formula; case; theory; remark; result
YSe(100) [Fm-3m] grown on LaP(100) [Fm-3m]; -; r2SCAN+rVV10; this method failed a lab check: work of separation; work of separation 0.77 J/m²
Ti₃Ru–amorphous HfO₂ interface; -; r2SCAN meta-GGA; a learned potential made the glass; "work function of the parted electrode 3.517 eV; unrelaxed work of separation 3.783 J/m²"
I4/m Nb21S8(110) on F-43m AlSb(110); -; r2SCAN+rVV10 with HSE06 band edges; this method failed a lab check: a barrier's change between two metals on one substrate; "electron barrier 0.87 eV; hole barrier 0.69 eV"
BN(0001) [P6₃/mmc]/GeO₂(110) [P4₂/mnm] interface; -; r2SCAN+rVV10 with HSE06 band edges; -; "valence offset (film less substrate) 2.72 eV; conduction offset (film less substrate) 4.49 eV"
Na₂PtO₂(011) [Immm] grown on AlF₃(01-12) [R-3c]; -; r2SCAN+rVV10; -; "work of separation 0.42 J/m²; shortest distance across 2.12 Å; interface dipole -1.28 eV"
Y5Ge3 on InP(001); -; r2SCAN with HSE06 band edges; this method failed its lab check; "electron barrier 0.20 eV; hole barrier 1.14 eV"
Cmcm ZrSi2(010) on P21/c HfO2(10-1); -; r2SCAN+rVV10; -; "shortest distance across 1.89 Å; interface dipole 1.06 eV"
Co₂MnSi(111) [Fm-3m] grown on Er(0001) [P6₃/mmc]; -; r2SCAN+rVV10; -; "work of separation 4.25 J/m²; shortest distance across 2.39 Å; contact potential 0.83 eV"
PtSeS/WSSe vdW heterojunction; -; r2SCAN+rVV10; -; "binding energy 16.45 meV/Å²; spacing 3.434 Å; interface dipole 0.161 eV"
Ga₂O₃(0001) [R-3c] grown on InAs(111)A [F-43m]; -; r2SCAN+rVV10; -; "work of separation 0.97 J/m²; shortest distance across 2.35 Å; interface dipole 0.06 eV"
La₂Hf₂O₇(110) [Fd-3m]/LaGaO₃(001) [Pnma] interface; -; r2SCAN+rVV10 with HSE06 band edges; -; "valence offset (film less substrate) 0.14 eV; conduction offset (film less substrate) 0.54 eV"
CuCl(110) [F-43m]/Ca₃SnO(110) [Pm-3m] interface; -; r2SCAN+rVV10 with HSE06 band edges; -; "valence offset (film less substrate) -2.45 eV; conduction offset (film less substrate) -0.32 eV"
Cu(111) on B-ended TaB2(0001) (aluminium diboride structure); -; r2SCAN+rVV10; -; "work of separation 3.18 J/m²; work of adhesion (at most twice the metal's surface energy) 3.18 J/m²; contact angle 44 degrees; spacing 1.84 Å"
HfZrO₄(001) [P-1] [baddeleyite (001)]/SrCO₃(101) [Pnma] interface; -; r2SCAN+rVV10 with HSE06 band edges; -; "valence offset (film less substrate) 0.74 eV; conduction offset (film less substrate) -0.29 eV"
Ga₃Co–amorphous Al₂O₃ interface; -; r2SCAN meta-GGA; a learned potential made the glass; "work function of the parted electrode 4.218 eV; unrelaxed work of separation 0.709 J/m²"
Os(0001) on ZrO2(001) (tetragonal zirconia structure); -; r2SCAN+rVV10; -; spacing 1.83 Å
Al(110) [Fm-3m] grown on Gd₂O₃(110) [Ia-3]; -; r2SCAN+rVV10; this method failed a lab check: work of separation; work of separation 1.67 J/m²
Al(111) on Al2O3(100) (β-gallia structure); -; r2SCAN+rVV10; -; spacing 2.84 Å
TiS₂(0001) [P-3m1] grown on BaTiSi₃O₉(0001) [P-6c2]; -; r2SCAN+rVV10; -; "work of separation 0.28 J/m²; shortest distance across 1.64 Å; interface dipole 1.65 eV"
RbCaF₃(100) [Pm-3m]/SrTiN₂(001) [P4/nmm] interface; -; r2SCAN+rVV10 with HSE06 band edges; -; "valence offset (film less substrate) -5.44 eV; conduction offset (film less substrate) 1.36 eV"
F as an interstitial at the interface of NiSi0.5Ge0.5(10-1) on Si0.5Ge0.5(111); 1.88×10¹⁴ per cm²; HSE06 hybrid DFT; "another sort of site lies lower; a lone dopant may differ; an idealized interface; the same calculation in r2SCAN failed its lab check"; "electron barrier 0.78 eV; hole barrier 0.14 eV"
BaPd(010) [Cmcm] on a CdTe(110) [F-43m] substrate; -; r2SCAN+rVV10 with HSE06 band edges; this method failed a lab check: a barrier's change between two metals on one substrate; "electron barrier 0.23 eV; hole barrier 1.06 eV"
PdSn/diamond(111); -; r2SCAN meta-GGA; -; interface energy 4.14 J/m²
ScN(100) [Fm-3m]/GaN(10-10) [P6₃mc] interface; -; r2SCAN+rVV10; this method missed its lab check; "valence offset (film less substrate) 1.12 eV; conduction offset (film less substrate) -0.90 eV"
Re(0001) on SnO2(100) (rutile structure); -; r2SCAN+rVV10; "the interface didn't stay intact; this method failed a lab check: a work of adhesion's change between two substrates"; "work of separation 3.20 J/m²; work of adhesion (at most twice the metal's surface energy) 3.20 J/m²; contact angle 90 degrees"
HfB₂(0001) [P6/mmm] on a CaCd₂Sb₂(0001) [P-3m1] substrate; -; r2SCAN+rVV10 with HSE06 band edges; this method failed a lab check: a barrier's change between two metals on one substrate; "electron barrier 0.45 eV; hole barrier 0.13 eV"
amorphous SiO2/largely crystalline HfO2 with an oxide layer of 75% Be and 25% Sc; -; r2SCAN with HSE06's opening; a learned potential made the glass; calculated slab gap 5.046 eV
Nb₅B₆(010) [Cmmm] grown on MgTe₂(100) [Pa-3]; -; r2SCAN+rVV10; -; "shortest distance across 2.83 Å; interface dipole 0.30 eV"
Ag(001) on Ca-ended CaZrO3(010) (orthorhombic perovskite structure); -; r2SCAN+rVV10 with HSE06 band edges; -; electron barrier 2.49 eV
amorphous B₂O₃/GaN stack; -; r2SCAN with hybrid band edges; "a learned potential made the glass; this method failed a lab check: barrier for electrons"; electron barrier 4.689 eV
Pm-3m ScAl3(100) on P4/nmm SnO(001); -; r2SCAN+rVV10 with HSE06 band edges; this method failed a lab check: a barrier's change between two metals on one substrate; "electron barrier -0.06 eV; hole barrier 0.30 eV"
Imm2 Cu2GeTe3(101) on P-3m1 CaCd2As2(0001); -; r2SCAN+rVV10; -; "shortest distance across 2.50 Å; interface dipole 1.00 eV"